Simulation summary

Al at the Σ7 (0001) twist GB in hcp Ru, 1 solute atom per 1.33 nm² | RPBE (remark: the same calculation in r2SCAN missed its lab check) | segregation energy from a substitutional site in bulk Ru (negative if bound) (most stable site): -0.52 eV